Calculations on the (011) surface of BaRh2Ge4S6 (Pbca) with DFT (r2SCAN) (remark: may be polar) yield a surface energy σ of 0.86 J m⁻².
With hybrid DFT (HSE06), we obtain for Ag₂CdGeS₄ (Pna2₁) a cell volume per atom of 23.3 Å³ per atom.
Calculations on interstitial Ag in Sn₃WO₆ (C2/c) with the study of a defect (r²SCAN+rVV10, against HSE06's band edges) yield a defect formation energy at mid-gap under the most favorable growth conditions of 0.20 eV and a midgap interstitial formation energy E_form relative to the elemental phase of 0.20 eV.
With DFT (r2SCAN), we obtain for CaNiAl₂ (Cmcm) a net magnetic moment μ of 0.00 μB per atom.
Calculations on Cs₂HfO₃(100) (Cmc2₁) with DFT (r2SCAN) yield an IP of 3.54 eV.
With r²SCAN, against HSE06's band edges, we obtain for a Zr substitutional on vanadium in Zn₄V₂O₉ (P2₁) a donor energy level below the bottom of the conduction band of 3.06 eV, a defect acceptor level above the valence band edge of 0.94 eV and a min(ET − EV, EC − ET) for the deepest defect level of 0.94 eV.
With DFT (r2SCAN), we obtain for zinc blende CdSe (F4̄3m) a formation energy per atom of -0.77 eV atom⁻¹. Measurements on CdSe (α, P63mc) find a formation enthalpy of -0.7203 eV/atom (298.15 K, from vapour pressure at 813-1013 K, Knudsen effusion).
With DFT (r2SCAN), we obtain for KAg₂₃S₈F₈(011̄) (P1) a surface energy σ of 0.37 J m⁻².
With DFT (r2SCAN), we obtain for Y₄MgN₃ (P6₃/mmc) a bulk modulus of 96 GPa.
With DFT (r2SCAN), we obtain for Ta2AlC MAX phase (P63/mmc) a formation energy per atom of -0.59 eV atom⁻¹.
With r²SCAN+rVV10, we obtain for In₃₂AsP₃₁ (P4̄3m) a bulk modulus of 70 GPa.
Calculations on Sm₁₆RuZn₇Sb₃₂ (I4̄2m) with r²SCAN+rVV10 yield a modulus of rigidity of 35 GPa and a Young's modulus E of 89 GPa.
With r²SCAN+rVV10, we obtain for the (110) surface of HgGeSe (P21/m) a surface energy σ of 0.36 J m⁻².
Calculations on Na₆Pb₃P₄S₁₆ (R3m) with DFT (r2SCAN) yield a net magnetic moment μ of 0.00 μB per atom.
With DFT (r2SCAN), we obtain for HfCuGa (P6₃/mmc) a cell volume per atom of 16.0 Å³ per atom.
Calculations on Ca₂Nd₂NiMnO₈ (Cmme) with DFT (r2SCAN) (remark: 4f moments left out; the magnetic order is undecided) yield a net magnetic moment μ of 0.12 μB per atom.
Calculations on Ba₂PdO₃ (Immm) with DFT (r2SCAN) yield a net magnetic moment μ of 0.00 μB per atom.
Calculations on Hg₈Cd₇RuTe₈Se₈ (P1) with r²SCAN+rVV10 yield a theoretical bandgap energy of 0.06 eV.
With DFT (r2SCAN), we obtain for Zr₆MnZn₅ (Immm) a formation energy per atom of -0.25 eV atom⁻¹.
With r²SCAN with spin-orbit coupling, we obtain for HgCd₂Se₂S (Cmc2₁) a valley splitting energy at the top of the valence band with the r2SCAN meta-GGA of 0.000 meV.
Calculations on Ca₂Al₇(101̄7) (R3̄m) with DFT (r2SCAN) yield a work function Φ of 3.49 eV.
Calculations on GdFe3Al9 (C2/m) with DFT (r2SCAN) yield a bulk modulus of 110 GPa.
Calculations on a Cu substitutional on Cd in Cd₂ZnTe₃ (Cc) with r²SCAN+rVV10, against HSE06's band edges yield a defect acceptor level above the valence band edge of 0.21 eV and a min(ET − EV, EC − ET) for the deepest defect level of 0.21 eV.
Calculations on MgAgAs-type TiPtGe with DFT (r2SCAN) yield a formation energy per atom of -0.97 eV atom⁻¹.